Simulation summary

Task: estimate the PBE0-D3(BJ)/SMD//B3LYP-D4 with no outer waters and a literature proton hydration energy result for the aqueous equilibrium [Cu(C3H4N2)(H2O)4]²⁺ ⇌ [Cu(C3H4N2)(OH)(H2O)3]⁺ + H⁺ (ligand, in any protonation state: imidazole) (remark: the same calculation in ωB97M-V/SMD missed its lab check; the method's mean absolute error on like measurements is 4.1 log units).
Answer: ionisation constant pKa at 25 °C 6.9

Q: What does ωB97M-V/SMD//B3LYP-D4 with no outer waters and a literature proton hydration energy give for the aqueous equilibrium [SiF2(OH)3]⁻ ⇌ [SiO2F2]²⁻ + H2O + H⁺ (remark: this method missed its lab check; the method's mean absolute error on like measurements is 4.1 log units)?
A: The ionisation constant pKa at 25 °C is 23.2 and the Δ_rG° at 25 °C is 132.6 kJ mol⁻¹.

Q: What does r²SCAN-D4/SMD//B3LYP-D4 with no outer waters and a literature proton hydration energy give for the aqueous equilibrium [Ce(HO2)2(H2O)5]⁺ ⇌ [Ce(HO2)2(OH)(H2O)4] + H⁺ (ligand, in any protonation state: peroxide) (remark: the same calculation in ωB97M-V/SMD missed its lab check; the method's mean absolute error on like measurements is 4.0 log units; Ce's f orbital was held fixed, which can move it by several kJ/mol)?
A: The ionisation constant pKa at 25 °C is 14.3.

Q: What does PBE0-D3(BJ)/SMD//B3LYP-D4 with 12 explicit outer waters give for the solution-phase equilibrium [Cu(H₂PO₄)(H₂O)₄]⁺ ⇄ [Cu(HPO₄)(H₂O)₄] + H⁺ (solvent: water) (ligand, in any protonation state: phosphate) (remark: the same calculation in ωB97M-V/SMD missed its lab check; the method's mean absolute error on like measurements is 2.2 log units)?
A: The ionisation constant pKa at 25 °C is -2.6.

Q: What does PBE0-D3(BJ)/SMD//B3LYP-D4 with no outer waters and a literature proton hydration energy give for the aqueous equilibrium [Fe(OH)3(H2O)3] ⇌ [Fe(OH)4]⁻ + 2 H2O + H⁺ (remark: the same calculation in ωB97M-V/SMD missed its lab check; the method's mean absolute error on like measurements is 4.1 log units)?
A: The ionisation constant pKa at 25 °C is 2.0.

Task: estimate the LC-ωPBE-D3(BJ)/SMD//B3LYP-D4 with no outer waters and a literature proton hydration energy result for [Ge(HO₂)(OH)₄]⁻ + H₂O = [Ge(HO₂)(OH)₅]²⁻ + H⁺ (aqueous) (ligand, in any protonation state: peroxide) (remark: the same calculation in ωB97M-V/SMD missed its lab check; the method's mean absolute error on like measurements is 4.1 log units).
Answer: ionisation constant pKa at 25 °C 20.9

Task: estimate the ωB97M-V/SMD//B3LYP-D4 with 12 explicit outer waters result for the aqueous equilibrium C10H15N2O8⁻ ⇌ C10H14N2O8²⁻ + H⁺ (ligand, in any protonation state: ethylenediaminetetraacetate) (remark: the method's mean absolute error on like measurements is 1.1 log units).
Answer: ionisation constant pKa at 25 °C 4.0 and Δ_rG° at 25 °C 22.7 kJ mol⁻¹

Task: estimate the r²SCAN-D4/SMD//B3LYP-D4 with 12 explicit outer waters result for the acid dissociation [Ta(O₂)(OH)₃(H₂O)₂] ⇌ [Ta(O₂)(OH)₄(H₂O)]⁻ + H⁺ in water (ligand, in any protonation state: peroxide) (remark: the same calculation in ωB97M-V/SMD missed its lab check; the method's mean absolute error on like measurements is 2.6 log units).
Answer: ionisation constant pKa at 25 °C 3.6